HSE06 hybrid DFT gives a neutral Sc vacancy in ScCoZn [P31m] (27-atom cell, from the pure elements) (remark: doubtful: it includes the strain energy of another functional's geometry) a formation energy of -4.43 eV.

DFT (PBEsol) gives a neutral P vacancy (V_P) (site 2 of 3) in Cu₃AgSr₂P₄ [P-4m2] (pure-element reservoirs, 30-atom supercell) (remark: doubtful: it relaxed to a cell whose proportions differ from the given one's by over 8%) a formation energy of 0.49 eV.

HSE06 hybrid DFT gives a neutral W antisite on the Al site (W_Al) (site 2 of 5) in Al₁₀MoW [P312] (pure-element reservoirs, 36-atom supercell) (remark: doubtful: it includes the strain energy of another functional's geometry) a formation energy of 1.20 eV.

DFT (PBEsol) predicts that a neutral Pt antisite on the Au site (Pt_Au) (site 2 of 3) in Cu₃Au₂Pt [C2/m] (pure-element reservoirs, 36-atom supercell) has a formation energy of -0.18 eV.

HSE06 hybrid DFT predicts that a neutral Cu vacancy (site 2 of 3) in Na8Cu5O10 [Cm] (46-atom cell, from the pure elements) (remark: doubtful: it includes the strain energy of another functional's geometry) has a formation energy of 2.63 eV.

PET-OMat-S (machine-learned potential) gives a neutral As interstitial in In8P6AsSb [Pm] (32-atom cell, from the pure elements) a formation energy of 2.34 eV.

MACE-MPA-0 (machine-learned potential) predicts that a neutral Ta interstitial (Taᵢ) in TaTi₅C₅ [P-1] (pure-element reservoirs, 33-atom supercell) has a formation energy of 5.18 eV.

HSE06 hybrid DFT gives a neutral Te-on-Cd antisite (next to 1 S and 3 Te) in Cd2Zn2STe3 [Pm] (32-atom cell, from the pure elements) (remark: doubtful: it includes the strain energy of another functional's geometry) a formation energy of 3.44 eV.

rev-vdW-DF2 predicts that a neutral Ba interstitial in BaCaAu2As2 [P-3m1] (24-atom cell, from the pure elements) (remark: doubtful: it includes the strain energy of another functional's geometry) has a formation energy of 2.48 eV.

r²SCAN+D3(BJ) predicts that a neutral Mg interstitial (Mgᵢ) in AuMgKSe₂ [P2/c] (pure-element reservoirs, 30-atom supercell) has a formation energy of 0.35 eV.

DFT (PBEsol) predicts that a neutral Bi antisite on the Sc site (Bi_Sc) (next to 2 Bi, 1 Se and 3 Te) in BiSc₄Te₂Se [P2/m] (pure-element reservoirs, 32-atom supercell) (remark: doubtful: this method may have relaxed the cell to another structure than the given one) has a formation energy of 3.32 eV.

r2SCAN meta-GGA predicts that a neutral Mg antisite on the Sn site (Mg_Sn) (site 1 of 2) in SnMgRbCs [Amm2] (pure-element reservoirs, 32-atom supercell) has a formation energy of 2.08 eV.

MACE-MPA-0 (machine-learned potential) gives a neutral Pd vacancy in ZrPtPdIn [F-43m] (32-atom cell, from the pure elements) a formation energy of 0.85 eV.

HSE06 hybrid DFT predicts that a neutral Sn vacancy in Ti3SnN [Cmcm] (30-atom cell, from the pure elements) (remark: doubtful: it includes the strain energy of another functional's geometry) has a formation energy of 2.89 eV.

r²SCAN+SOC predicts that a neutral P vacancy (site 2 of 2) in Sc5ZrP6 [C2/m] (36-atom cell, from the pure elements) (remark: doubtful: it includes the strain energy of another functional's geometry) has a formation energy of 3.46 eV.

HSE06 hybrid DFT gives a neutral Mg vacancy (V_Mg) in AgAuMgBa [R3m] (pure-element reservoirs, 32-atom supercell) (remark: doubtful: it includes the strain energy of another functional's geometry) a formation energy of 1.13 eV.

r2SCAN meta-GGA gives a neutral Rh antisite on the Sc site (Rh_Sc) (14-fold site) in RhSc₆Te₂ [P31m] (pure-element reservoirs, 27-atom supercell) a formation energy of 0.09 eV.

r2SCAN meta-GGA gives a neutral Cu-on-Fe antisite in Cu2FeSiSe4 [Fmm2] (32-atom cell, from the pure elements) a formation energy of 0.15 eV.

HSE06 hybrid DFT gives a neutral Te vacancy (site 1 of 2) in BaSn5Te6 [C2/m] (36-atom cell, from the pure elements) (remark: doubtful: it includes the strain energy of another functional's geometry) a formation energy of 2.06 eV.

DFT-LDA predicts that a neutral Ga antisite on the Al site (Ga_Al) (site 1 of 2) in AlGaSb₂ [C222] (pure-element reservoirs, 24-atom supercell) (remark: doubtful: it includes the strain energy of another functional's geometry) has a formation energy of 0.05 eV.

r²SCAN+SOC predicts that a neutral Ge vacancy (5-fold site) in Sr2Mg4SnGe3 [P-4m2] (30-atom cell, from the pure elements) has a formation energy of 2.26 eV.

PET-MAD-S 1.6 (machine-learned potential) predicts that a neutral interstitial B atom (Bᵢ) in Al₃Zn₂ [P-3m1] (35-atom supercell, Al-rich conditions) has a formation energy of 0.61 eV.

DFT (PBEsol) predicts that a neutral F vacancy (V_F) (6-fold site) in PdRb₂F₅ [P4/mmm] (pure-element reservoirs, 32-atom supercell) has a formation energy of 2.47 eV.

optB88-vdW predicts that a neutral P-on-Pd antisite (site 1 of 3) in MgPd3P [P-1] (30-atom cell, from the pure elements) (remark: doubtful: it includes the strain energy of another functional's geometry) has a formation energy of 1.40 eV.

DFT (PBEsol) gives a neutral S interstitial (Sᵢ) in Y₂CS [R-3m] (pure-element reservoirs, 28-atom supercell) a formation energy of 1.43 eV.

r2SCAN meta-GGA gives neutral Bi on the Al site (site 2 of 2) in LaBiAl2O6 [R3, No. 146] (40-atom cell, μi = μi(pure element)) a formation energy of 9.84 eV.

PET-MAD-S 1.6 (machine-learned potential) gives a neutral La vacancy (V_La) in YLa₂Sb₂ [P4/mbm] (pure-element reservoirs, 30-atom supercell) a formation energy of 2.38 eV.

MACE-MPA-0 (machine-learned potential) gives a neutral Pt antisite on the Cu site (Pt_Cu) in AlCuPt₂ [I4/mmm] (pure-element reservoirs, 32-atom supercell) a formation energy of 0.43 eV.

DFT (PBEsol) predicts that a neutral interstitial H atom (Hᵢ) in ZrHfO₂Se₂ [Pmm2] (pure-element reservoirs, 24-atom supercell) has a formation energy of -0.35 eV.

rev-vdW-DF2 gives a neutral Cu vacancy (site 9 of 10) in AgCu19 [P-1] (40-atom cell, Ag-rich) (remark: doubtful: it includes the strain energy of another functional's geometry) a formation energy of 0.99 eV.

AM05 predicts that a neutral Nb-on-Rh antisite in NbRhCu4 [F-43m] (24-atom cell, from the pure elements) (remark: doubtful: it includes the strain energy of another functional's geometry) has a formation energy of 1.30 eV.

r²SCAN+SOC gives a neutral interstitial H atom (Hᵢ) in Cu₂BaP₂ [P4/nmm] (pure-element reservoirs, 30-atom supercell) (remark: doubtful: it includes the strain energy of another functional's geometry) a formation energy of 0.10 eV.